DFT results

* trigonal Mg3Sb2 (P-3m1, #164), Al-for-Mg substitution, 2d (1/3, 2/3, z) with z = 0.37, growth limit where the defect's ΔHf is lowest: r²SCAN+rVV10 with HSE06 band edges formation energy with the Fermi level at midgap 0.33 eV
* monoclinic ordered AgGaSe1.5S0.5 (C2, #5), Ga vacancy defect, growth conditions giving the lowest defect formation energy: r²SCAN with HSE06 band edges formation energy with the Fermi level at midgap 1.94 eV